Within DFT (r2SCAN), hexagonal close-packed Ir (+1% isotropic strain within the (0001) plane) is found to have an out-of-plane strain ε_⊥ for the (0001) orientation of -0.760 %.